First-principles data

compound & symmetry & theory & ε″ (interband, 0.5 eV) & ε″ (interband, 0.75 eV) & ε″ (interband, 1 eV) & ε″ (interband, 1.25 eV) & ε″ (interband, 1.5 eV) & ε″ (interband, 2 eV) \\
\hline
lanthanum platinum germanide LaPt$_5$Ge$_2$ & Immm & r²SCAN & 49 & 47 & 36 & 27 & 24 & 21 \\
niobium cobalt boride NbCo$_2$B$_2$ & I4/mmm & r²SCAN & 67 & 31 & 26 & 29 & 26 & 21 \\